Within r2SCAN with spin–orbit coupling, CaAuSn [Imm2] (r2SCAN-optimized geometry with lattice parameters a < b < c) is found to have a Sharvin conductance per unit area through the (001) plane of 0.206 ×10¹⁵ S/m², a Sharvin conductance per unit area through the (100) plane of 0.235 ×10¹⁵ S/m², a Sharvin conductance per unit area through the (010) plane of 0.335 ×10¹⁵ S/m², a Sharvin conductance per unit area through the (110) plane of 0.280 ×10¹⁵ S/m², a Sharvin conductance per unit area through the (101) plane of 0.225 ×10¹⁵ S/m² and a Sharvin conductance per unit area through the (011) plane of 0.303 ×10¹⁵ S/m². WCoP [Pnma] (r2SCAN structure, axes b < a < c) was studied in HSE06, where its Sharvin conductance per unit area through the (001) plane equals 0.289 ×10¹⁵ S/m², its Sharvin conductance per unit area through the (100) plane equals 0.168 ×10¹⁵ S/m², its Sharvin conductance per unit area through the (010) plane equals 0.411 ×10¹⁵ S/m², its Sharvin conductance per unit area through the (110) plane equals 0.358 ×10¹⁵ S/m², its Sharvin conductance per unit area through the (101) plane equals 0.247 ×10¹⁵ S/m² and its Sharvin conductance per unit area through the (011) plane equals 0.382 ×10¹⁵ S/m². L12-ordered CuAu3 was studied in r2SCAN with spin–orbit coupling (remark: not checked against measurements), where its Sharvin conductance per unit area through the (001) plane equals 0.660 ×10¹⁵ S/m², its Sharvin conductance per unit area through the (110) plane equals 0.695 ×10¹⁵ S/m², its Sharvin conductance per unit area through the (111) plane equals 0.678 ×10¹⁵ S/m² and its ballistic conductance per area, mean over all planes equals 0.679 ×10¹⁵ S/m². Within r2SCAN with spin–orbit coupling, NiAs-type RhTe (remark: not checked against measurements) is found to have a Sharvin conductance per unit area through the (0001) plane of 0.835 ×10¹⁵ S/m², a Sharvin conductance per unit area through the (10-10) plane of 0.626 ×10¹⁵ S/m², a Sharvin conductance per unit area through the (11-20) plane of 0.641 ×10¹⁵ S/m², a Sharvin conductance per unit area through the (10-11) plane of 0.672 ×10¹⁵ S/m² and a ballistic conductance per area, mean over all planes of 0.685 ×10¹⁵ S/m². LaRh3Si2 [Imma] (r²SCAN meta-GGA geometry, axes labelled b, a, c from longest to shortest) was studied in r2SCAN with spin–orbit coupling, where its Sharvin conductance per unit area through the (001) plane equals 0.139 ×10¹⁵ S/m², its Sharvin conductance per unit area through the (100) plane equals 0.227 ×10¹⁵ S/m², its Sharvin conductance per unit area through the (010) plane equals 0.168 ×10¹⁵ S/m², its Sharvin conductance per unit area through the (110) plane equals 0.221 ×10¹⁵ S/m², its Sharvin conductance per unit area through the (101) plane equals 0.190 ×10¹⁵ S/m² and its Sharvin conductance per unit area through the (011) plane equals 0.151 ×10¹⁵ S/m². Pd4S [P-421c] (r2SCAN structure) was studied in LAK, where its Sharvin conductance per unit area through the (001) plane equals 0.254 ×10¹⁵ S/m², its Sharvin conductance per unit area through the (100) plane equals 0.389 ×10¹⁵ S/m², its Sharvin conductance per unit area through the (110) plane equals 0.411 ×10¹⁵ S/m², its Sharvin conductance per unit area through the (101) plane equals 0.349 ×10¹⁵ S/m² and its Sharvin conductance per unit area through the (111) plane equals 0.376 ×10¹⁵ S/m². Within PBEsol, cubic LuH2 (crystal structure from r2SCAN) is found to have a Sharvin conductance per unit area through the (001) plane of 0.494 ×10¹⁵ S/m², a Sharvin conductance per unit area through the (110) plane of 0.534 ×10¹⁵ S/m² and a Sharvin conductance per unit area through the (111) plane of 0.568 ×10¹⁵ S/m². Within PBEsol, L12 NbRu3 [Pm-3m] (remark: not checked against measurements) is found to have a Sharvin conductance per unit area through the (001) plane of 1.55 ×10¹⁵ S/m², a Sharvin conductance per unit area through the (110) plane of 1.55 ×10¹⁵ S/m², a Sharvin conductance per unit area through the (111) plane of 1.57 ×10¹⁵ S/m² and a ballistic conductance per area, mean over all planes of 1.57 ×10¹⁵ S/m². Within LAK, PdSn3 [Cmce] (structure optimized with r2SCAN, axes chosen so that a > c > b) is found to have a Sharvin conductance per unit area through the (111) plane of 0.379 ×10¹⁵ S/m². anti-post-perovskite V3PN was studied in r2SCAN with spin–orbit coupling (remark: not checked against measurements), where its Sharvin conductance per unit area through the (111) plane equals 0.703 ×10¹⁵ S/m² and its ballistic conductance per area, mean over all planes equals 0.648 ×10¹⁵ S/m². Within r2SCAN, CaCu4In [F-43m] (remark: not checked against measurements) is found to have a Sharvin conductance per unit area through the (001) plane of 0.602 ×10¹⁵ S/m², a Sharvin conductance per unit area through the (110) plane of 0.654 ×10¹⁵ S/m², a Sharvin conductance per unit area through the (111) plane of 0.647 ×10¹⁵ S/m² and a ballistic conductance per area, mean over all planes of 0.636 ×10¹⁵ S/m². Li2La2Ge3 [Cmcm] (r2SCAN structure, axes a < c < b) was studied in r2SCAN, where its Sharvin conductance per unit area through the (111) plane equals 0.115 ×10¹⁵ S/m². orthorhombic BaNi2P4 (r2SCAN-optimized geometry with lattice parameters a < b < c) was studied in r2SCAN, where its Sharvin conductance per unit area through the (111) plane equals 0.338 ×10¹⁵ S/m². Within LAK, CaIn2 [P63/mmc] (r2SCAN structure) is found to have a Sharvin conductance per unit area through the (0001) plane of 0.0670 ×10¹⁵ S/m², a Sharvin conductance per unit area through the (10-10) plane of 0.111 ×10¹⁵ S/m², a Sharvin conductance per unit area through the (11-20) plane of 0.112 ×10¹⁵ S/m² and a Sharvin conductance per unit area through the (10-11) plane of 0.104 ×10¹⁵ S/m². Within r2SCAN with spin–orbit coupling, silver subfluoride (Ag2F) [P-3m1] (crystal structure from r2SCAN) is found to have a Sharvin conductance per unit area through the (0001) plane of 0.160 ×10¹⁵ S/m², a Sharvin conductance per unit area through the (10-10) plane of 0.386 ×10¹⁵ S/m², a Sharvin conductance per unit area through the (11-20) plane of 0.394 ×10¹⁵ S/m² and a Sharvin conductance per unit area through the (10-11) plane of 0.361 ×10¹⁵ S/m². Within HSE06, Pt3Ga [P4/mbm] (r2SCAN structure) is found to have a Sharvin conductance per unit area through the (001) plane of 0.387 ×10¹⁵ S/m², a Sharvin conductance per unit area through the (100) plane of 0.526 ×10¹⁵ S/m², a Sharvin conductance per unit area through the (110) plane of 0.530 ×10¹⁵ S/m², a Sharvin conductance per unit area through the (101) plane of 0.509 ×10¹⁵ S/m² and a Sharvin conductance per unit area through the (111) plane of 0.514 ×10¹⁵ S/m². Within PBEsol, primitive tetragonal LuRh4B4 (crystal structure from r2SCAN) is found to have a Sharvin conductance per unit area through the (001) plane of 0.456 ×10¹⁵ S/m², a Sharvin conductance per unit area through the (100) plane of 0.564 ×10¹⁵ S/m², a Sharvin conductance per unit area through the (110) plane of 0.541 ×10¹⁵ S/m², a Sharvin conductance per unit area through the (101) plane of 0.573 ×10¹⁵ S/m² and a Sharvin conductance per unit area through the (111) plane of 0.564 ×10¹⁵ S/m². Nb5Se4 [I4/m] (crystal structure from r2SCAN) was studied in PBEsol, where its Sharvin conductance per unit area through the (001) plane equals 0.446 ×10¹⁵ S/m², its Sharvin conductance per unit area through the (100) plane equals 0.311 ×10¹⁵ S/m², its Sharvin conductance per unit area through the (110) plane equals 0.302 ×10¹⁵ S/m², its Sharvin conductance per unit area through the (101) plane equals 0.436 ×10¹⁵ S/m² and its Sharvin conductance per unit area through the (111) plane equals 0.424 ×10¹⁵ S/m². Within r2SCAN, L12 PdCu3 [Pm-3m] (r2SCAN structure) is found to have a Sharvin conductance per unit area through the (001) plane of 0.886 ×10¹⁵ S/m², a Sharvin conductance per unit area through the (110) plane of 0.958 ×10¹⁵ S/m² and a Sharvin conductance per unit area through the (111) plane of 0.933 ×10¹⁵ S/m². NbRh [Pmma] was studied in PBEsol (remark: not checked against measurements; the lattice has imaginary phonons at 295 K in one or more functionals), where its Sharvin conductance per unit area through the (111) plane equals 1.06 ×10¹⁵ S/m² and its ballistic conductance per area, mean over all planes equals 0.957 ×10¹⁵ S/m². Cu7Cd4As [Pnnm] (r²SCAN meta-GGA geometry, axes labelled b, a, c from longest to shortest) was studied in PBEsol, where its Sharvin conductance per unit area through the (001) plane equals 0.448 ×10¹⁵ S/m², its Sharvin conductance per unit area through the (100) plane equals 0.436 ×10¹⁵ S/m², its Sharvin conductance per unit area through the (010) plane equals 0.471 ×10¹⁵ S/m², its Sharvin conductance per unit area through the (110) plane equals 0.451 ×10¹⁵ S/m², its Sharvin conductance per unit area through the (101) plane equals 0.436 ×10¹⁵ S/m² and its Sharvin conductance per unit area through the (011) plane equals 0.462 ×10¹⁵ S/m². LuPdAl [P-62m] (crystal structure from r2SCAN) was studied in PBEsol, where its Sharvin conductance per unit area through the (0001) plane equals 0.730 ×10¹⁵ S/m², its Sharvin conductance per unit area through the (10-10) plane equals 0.413 ×10¹⁵ S/m², its Sharvin conductance per unit area through the (11-20) plane equals 0.418 ×10¹⁵ S/m² and its Sharvin conductance per unit area through the (10-11) plane equals 0.717 ×10¹⁵ S/m². Ni2Ta9S6 [P-62m] (crystal structure from r2SCAN) was studied in r2SCAN, where its Sharvin conductance per unit area through the (0001) plane equals 0.232 ×10¹⁵ S/m², its Sharvin conductance per unit area through the (10-10) plane equals 0.0685 ×10¹⁵ S/m², its Sharvin conductance per unit area through the (11-20) plane equals 0.0689 ×10¹⁵ S/m² and its Sharvin conductance per unit area through the (10-11) plane equals 0.220 ×10¹⁵ S/m². α-MgPd3 (crystal structure from r2SCAN) was studied in LAK, where its Sharvin conductance per unit area through the (001) plane equals 0.405 ×10¹⁵ S/m², its Sharvin conductance per unit area through the (100) plane equals 0.608 ×10¹⁵ S/m², its Sharvin conductance per unit area through the (110) plane equals 0.616 ×10¹⁵ S/m², its Sharvin conductance per unit area through the (101) plane equals 0.602 ×10¹⁵ S/m² and its Sharvin conductance per unit area through the (111) plane equals 0.611 ×10¹⁵ S/m². Within r2SCAN, Hf2Cd [I4/mmm] (crystal structure from r2SCAN) is found to have a Sharvin conductance per unit area through the (001) plane of 0.345 ×10¹⁵ S/m², a Sharvin conductance per unit area through the (100) plane of 0.429 ×10¹⁵ S/m², a Sharvin conductance per unit area through the (110) plane of 0.479 ×10¹⁵ S/m², a Sharvin conductance per unit area through the (101) plane of 0.429 ×10¹⁵ S/m² and a Sharvin conductance per unit area through the (111) plane of 0.479 ×10¹⁵ S/m². Within r2SCAN, La2PBr2 [P-3m1] (crystal structure from r2SCAN) (remark: without dispersion, so weakly bound layers or chains may lie too far apart) is found to have a Sharvin conductance per unit area through the (0001) plane of 0.0263 ×10¹⁵ S/m², a Sharvin conductance per unit area through the (10-10) plane of 0.275 ×10¹⁵ S/m², a Sharvin conductance per unit area through the (11-20) plane of 0.277 ×10¹⁵ S/m² and a Sharvin conductance per unit area through the (10-11) plane of 0.259 ×10¹⁵ S/m². Within PBEsol, Zr5AgPb3 [P63/mcm] (r2SCAN structure) is found to have a Sharvin conductance per unit area through the (0001) plane of 0.568 ×10¹⁵ S/m², a Sharvin conductance per unit area through the (10-10) plane of 0.245 ×10¹⁵ S/m², a Sharvin conductance per unit area through the (11-20) plane of 0.246 ×10¹⁵ S/m² and a Sharvin conductance per unit area through the (10-11) plane of 0.473 ×10¹⁵ S/m². Within PBEsol, C40 NbSi2 (remark: not checked against measurements) is found to have a Sharvin conductance per unit area through the (0001) plane of 0.369 ×10¹⁵ S/m², a Sharvin conductance per unit area through the (10-10) plane of 0.364 ×10¹⁵ S/m², a Sharvin conductance per unit area through the (11-20) plane of 0.375 ×10¹⁵ S/m², a Sharvin conductance per unit area through the (10-11) plane of 0.392 ×10¹⁵ S/m² and a ballistic conductance per area, mean over all planes of 0.385 ×10¹⁵ S/m². Within PBEsol, Hg2Cd [I4/mmm] (r2SCAN structure) (remark: the lattice has imaginary phonons at 295 K in one or more functionals) is found to have a Sharvin conductance per unit area through the (001) plane of 0.739 ×10¹⁵ S/m², a Sharvin conductance per unit area through the (100) plane of 0.609 ×10¹⁵ S/m², a Sharvin conductance per unit area through the (110) plane of 0.611 ×10¹⁵ S/m², a Sharvin conductance per unit area through the (101) plane of 0.660 ×10¹⁵ S/m² and a Sharvin conductance per unit area through the (111) plane of 0.641 ×10¹⁵ S/m². LaRe2Si2 [Imma] (r2SCAN-optimized geometry with lattice parameters a < b < c) was studied in HSE06, where its Sharvin conductance per unit area through the (001) plane equals 0.0839 ×10¹⁵ S/m², its Sharvin conductance per unit area through the (100) plane equals 0.297 ×10¹⁵ S/m², its Sharvin conductance per unit area through the (010) plane equals 0.239 ×10¹⁵ S/m², its Sharvin conductance per unit area through the (110) plane equals 0.271 ×10¹⁵ S/m², its Sharvin conductance per unit area through the (101) plane equals 0.293 ×10¹⁵ S/m² and its Sharvin conductance per unit area through the (011) plane equals 0.234 ×10¹⁵ S/m². B2 YCu (crystal structure from r2SCAN) was studied in PBEsol, where its Sharvin conductance per unit area through the (001) plane equals 0.597 ×10¹⁵ S/m², its Sharvin conductance per unit area through the (110) plane equals 0.656 ×10¹⁵ S/m² and its Sharvin conductance per unit area through the (111) plane equals 0.687 ×10¹⁵ S/m². LuPdSn [P-62m] (r2SCAN structure) was studied in LAK, where its Sharvin conductance per unit area through the (0001) plane equals 0.517 ×10¹⁵ S/m², its Sharvin conductance per unit area through the (10-10) plane equals 0.204 ×10¹⁵ S/m², its Sharvin conductance per unit area through the (11-20) plane equals 0.197 ×10¹⁵ S/m² and its Sharvin conductance per unit area through the (10-11) plane equals 0.474 ×10¹⁵ S/m².